{"formula": "(100)-oriented orthorhombic InGaNSb surface", "sg": "Pmn21", "case": "5.7 Å thick layer", "xc": "HISS", "calculated band gap [eV]": 1.51}